Computed values

AM05 run on TaW (space group No. 2), Mo atom occupying a Ta lattice site (site 3 of 4), 1-in-16 replacement finished: DOS near E_F (about ±0.4 eV) = 0.664 states/eV per atom
HSE06 run on TiNbPdZn (space group No. 99), neutral Ti-on-Pd antisite defect, supercell of 32 atoms finished: DOS near E_F (about ±0.4 eV) = 0.589 states/eV per atom
r2SCAN+SOC run on La2YPt2 (space group No. 127) finished: DOS near E_F (about ±0.4 eV) = 0.887 states/eV per atom
PBEsol run on Nb3W6TaMo2 (space group No. 71) finished: DOS near E_F (about ±0.4 eV) = 0.473 states/eV per atom, Voigt–Reuss–Hill shear modulus = 119.7 GPa, VRH Young's modulus = 313.2 GPa, highest phonon frequency at q = 0 for the cell used in the calculation = 270.6 cm⁻¹, energy relative to the composition-weighted average of NbW2Mo and NbW2Ta in their Immm forms = -6.980 meV per atom, ν_VRH = 0.308